{"formula": "rhombohedral Hg5STe4", "sg": "R3m, #160", "xc": "r2SCAN+rVV10", "absorption of a small sphere in water (400 to 700 nm) [μm²/μm³]": 13, "absorption of a small sphere in water (700 to 1350 nm) [μm²/μm³]": 2.7}
{"formula": "tetragonal Al3Ca2Zn5", "sg": "P-4m2, #115", "xc": "r²SCAN", "absorption of a small sphere in water (400 to 700 nm) [μm²/μm³]": 15, "absorption of a small sphere in water (700 to 1350 nm) [μm²/μm³]": 5.6}
{"formula": "Pd2Zn3", "sg": "R-3m", "xc": "r²SCAN", "absorption of a small sphere in water (400 to 700 nm) [μm²/μm³]": 26, "absorption of a small sphere in water (700 to 1350 nm) [μm²/μm³]": 3.8}
{"formula": "SrPdPtGe2", "sg": "P4/nmm", "xc": "r²SCAN", "absorption of a small sphere in water (400 to 700 nm) [μm²/μm³]": 32, "absorption of a small sphere in water (700 to 1350 nm) [μm²/μm³]": 4.4}
{"formula": "tetragonal In7Pt2Y", "sg": "I4/mmm, #139", "xc": "r²SCAN", "absorption of a small sphere in water (400 to 700 nm) [μm²/μm³]": 15, "absorption of a small sphere in water (700 to 1350 nm) [μm²/μm³]": 4.7}
{"formula": "orthorhombic AgHfIn", "sg": "Cmcm, #63", "xc": "r²SCAN", "absorption of a small sphere in water (400 to 700 nm) [μm²/μm³]": 12, "absorption of a small sphere in water (700 to 1350 nm) [μm²/μm³]": 5.1}
{"formula": "NbNi12Ge3", "sg": "P4/mmm", "xc": "r²SCAN", "absorption of a small sphere in water (400 to 700 nm) [μm²/μm³]": 13, "absorption of a small sphere in water (700 to 1350 nm) [μm²/μm³]": 2.5}
{"formula": "trigonal AgGa4Zn7", "sg": "P-3m1, #164", "xc": "r²SCAN", "absorption of a small sphere in water (400 to 700 nm) [μm²/μm³]": 4.9, "absorption of a small sphere in water (700 to 1350 nm) [μm²/μm³]": 1.3}
{"formula": "tetragonal GeIr2La", "sg": "I4_1/amd, #141", "xc": "r²SCAN", "absorption of a small sphere in water (400 to 700 nm) [μm²/μm³]": 13, "absorption of a small sphere in water (700 to 1350 nm) [μm²/μm³]": 4.1}
{"formula": "Ca3Ir", "sg": "Cmcm", "xc": "r2SCAN+rVV10", "absorption of a small sphere in water (400 to 700 nm) [μm²/μm³]": 26, "absorption of a small sphere in water (700 to 1350 nm) [μm²/μm³]": 7.1}
{"formula": "tetragonal Ga4GeRu5", "sg": "P4/mmm, #123", "xc": "r²SCAN", "absorption of a small sphere in water (400 to 700 nm) [μm²/μm³]": 17, "absorption of a small sphere in water (700 to 1350 nm) [μm²/μm³]": 10}
{"formula": "hexagonal Sn3Ti2Zr3", "sg": "P6_3/mcm, #193", "xc": "r²SCAN", "absorption of a small sphere in water (400 to 700 nm) [μm²/μm³]": 15, "absorption of a small sphere in water (700 to 1350 nm) [μm²/μm³]": 4.3}
{"formula": "tetragonal CuHf2Rh", "sg": "P4/mmm, #123", "xc": "r²SCAN", "absorption of a small sphere in water (400 to 700 nm) [μm²/μm³]": 21, "absorption of a small sphere in water (700 to 1350 nm) [μm²/μm³]": 5.7}
{"formula": "Ti2Ge3Si", "sg": "C2221", "xc": "r²SCAN", "absorption of a small sphere in water (400 to 700 nm) [μm²/μm³]": 9.9, "absorption of a small sphere in water (700 to 1350 nm) [μm²/μm³]": 5.1}
{"formula": "Mg4AgGa5", "sg": "P4/mmm", "xc": "r²SCAN", "absorption of a small sphere in water (400 to 700 nm) [μm²/μm³]": 8.9, "absorption of a small sphere in water (700 to 1350 nm) [μm²/μm³]": 1.7}
{"formula": "Mg8Pt2Sn", "sg": "C2/m", "xc": "r²SCAN", "absorption of a small sphere in water (400 to 700 nm) [μm²/μm³]": 16, "absorption of a small sphere in water (700 to 1350 nm) [μm²/μm³]": 4.2}
{"formula": "Nb2MnRu", "sg": "Fm-3m", "xc": "r²SCAN", "absorption of a small sphere in water (400 to 700 nm) [μm²/μm³]": 9.4, "absorption of a small sphere in water (700 to 1350 nm) [μm²/μm³]": 2.8}
{"formula": "orthorhombic Al5NiPtSr", "sg": "Imm2, #44", "xc": "r²SCAN", "absorption of a small sphere in water (400 to 700 nm) [μm²/μm³]": 17, "absorption of a small sphere in water (700 to 1350 nm) [μm²/μm³]": 5.3}
{"formula": "tetragonal CuIn2Zr", "sg": "P4/mmm, #123", "xc": "r²SCAN", "absorption of a small sphere in water (400 to 700 nm) [μm²/μm³]": 12, "absorption of a small sphere in water (700 to 1350 nm) [μm²/μm³]": 7.0}
{"formula": "tetragonal Ca2GeNSr", "sg": "P4/mmm, #123", "xc": "r²SCAN", "absorption of a small sphere in water (400 to 700 nm) [μm²/μm³]": 8.3, "absorption of a small sphere in water (700 to 1350 nm) [μm²/μm³]": 17}
{"formula": "orthorhombic GaV3", "sg": "Cmcm, #63", "xc": "r²SCAN", "absorption of a small sphere in water (400 to 700 nm) [μm²/μm³]": 9.7, "absorption of a small sphere in water (700 to 1350 nm) [μm²/μm³]": 3.5}
{"formula": "FeRuRh2", "sg": "P4/mmm", "xc": "r²SCAN", "absorption of a small sphere in water (400 to 700 nm) [μm²/μm³]": 6.5, "absorption of a small sphere in water (700 to 1350 nm) [μm²/μm³]": 1.8}
{"formula": "monoclinic Fe3Ir", "sg": "P2/m, #10", "xc": "r²SCAN", "absorption of a small sphere in water (400 to 700 nm) [μm²/μm³]": 14, "absorption of a small sphere in water (700 to 1350 nm) [μm²/μm³]": 4.3}
{"formula": "rhombohedral GeScSeY", "sg": "R3m, #160", "xc": "r²SCAN", "absorption of a small sphere in water (400 to 700 nm) [μm²/μm³]": 15, "absorption of a small sphere in water (700 to 1350 nm) [μm²/μm³]": 5.6}
{"formula": "tetragonal CrPt8", "sg": "I4/mmm, #139", "xc": "r²SCAN", "absorption of a small sphere in water (400 to 700 nm) [μm²/μm³]": 12, "absorption of a small sphere in water (700 to 1350 nm) [μm²/μm³]": 2.5}
{"formula": "orthorhombic Ga4Ge4La3", "sg": "Immm, #71", "xc": "r²SCAN", "absorption of a small sphere in water (400 to 700 nm) [μm²/μm³]": 15, "absorption of a small sphere in water (700 to 1350 nm) [μm²/μm³]": 4.4}
{"formula": "tetragonal Mn2TiV", "sg": "P4/mmm, #123", "xc": "r²SCAN", "absorption of a small sphere in water (400 to 700 nm) [μm²/μm³]": 12, "absorption of a small sphere in water (700 to 1350 nm) [μm²/μm³]": 5.4}
{"formula": "Sc2NiPt2Cu", "sg": "Ibam", "xc": "r²SCAN", "absorption of a small sphere in water (400 to 700 nm) [μm²/μm³]": 12, "absorption of a small sphere in water (700 to 1350 nm) [μm²/μm³]": 4.4}
{"formula": "Ti2CuGa2", "sg": "P4/mbm", "xc": "r²SCAN", "absorption of a small sphere in water (400 to 700 nm) [μm²/μm³]": 15, "absorption of a small sphere in water (700 to 1350 nm) [μm²/μm³]": 4.6}
{"formula": "SrAlSb", "sg": "Pnma", "xc": "r2SCAN+rVV10", "absorption of a small sphere in water (400 to 700 nm) [μm²/μm³]": 10, "absorption of a small sphere in water (700 to 1350 nm) [μm²/μm³]": 2.8}
{"formula": "orthorhombic BiPt3Sn2", "sg": "Cmcm, #63", "xc": "r²SCAN", "absorption of a small sphere in water (400 to 700 nm) [μm²/μm³]": 18, "absorption of a small sphere in water (700 to 1350 nm) [μm²/μm³]": 4.2}
{"formula": "Ba2Pd4InSn", "sg": "P-3m1", "xc": "r²SCAN", "absorption of a small sphere in water (400 to 700 nm) [μm²/μm³]": 31, "absorption of a small sphere in water (700 to 1350 nm) [μm²/μm³]": 6.9}